DFT results

## Mn2Fe4SnSi [P4/nmm, tetragonal], (2+2) SL
PBEsol results
magnetization M: 0.79 μB per atom

## Ti2FeRh [Fm-3m, cubic]
PBEsol results
magnetization M: 0.14 μB per atom

## MnPt4Ni3 [I4/mmm, tetragonal]
PBEsol results
magnetization M: 0.70 μB per atom

## CoPd3 [I4/mmm, tetragonal]
r2SCAN results
magnetization M: 0.74 μB per atom
observed: CoPd3 (phase not stated): saturation moment per atom = 0.85 μB (extrapolated to 0 K and infinite field, magnetic induction)

## Mn2Rh2Co2AlGa [P-4m2, tetragonal], (1+1) SL
LDA results
magnetization M: 1.01 μB per atom

## TaNbCo8Cu2 [P-4m2, tetragonal], (1+1) SL
WC results
magnetization M: 0.39 μB per atom

## PrTiGe [P4/nmm]
PBEsol results
magnetization M: 0.81 μB per atom

## Dy2VAsO8 [I-4m2, tetragonal], (1+1) SL
HSEsol results
magnetization M: 0.83 μB per atom